Computed values

At the r2SCAN with HSE06 band edges level, the La/BP (001) interface (remark: this method failed a lab check: a barrier's change between two contacts on one III–V crystal; this method failed a lab check: a barrier's change between two nitrides or other such compounds on Si or Ge) shows a Schottky barrier Φ_n of 0.83 eV and a Schottky barrier Φ_p of 1.12 eV.